Calculated properties

| Formula | Space group | Case | Functional | Result | measured |
|---|---|---|---|---|---|
| K$_2$SeO$_4$ | #14 | - | r2SCAN+rVV10 | formation energy per atom -1.3 eV atom⁻¹ | K2SeO4 (Pnma): formation enthalpy = -1110 kJ/mol (298 K) |
| SrCu$_2$GeS$_4$ | #154 | - | r2SCAN+rVV10 | formation energy per atom -1.0 eV atom⁻¹ | - |
| V3Sn | Cmcm | element: Sn | PBEsol, harmonic | softest optical mode frequency at q = 0 in GGA-PBEsol (negative if unstable) -165 1/cm; highest Γ-point phonon frequency without LO-TO splitting (PBEsol) 296 1/cm; lowest cell-doubling zone-boundary phonon frequency from PBEsol (imaginary frequencies given as negative) -193 1/cm; most negative phonon frequency (PBEsol, 0 if no imaginary modes) -193 1/cm; maximum phonon frequency (PBEsol) 296 1/cm | - |
| VMo$_3$ | #225 | (331) surface plane | DFT (r2SCAN) | workfunction 4.3 eV | - |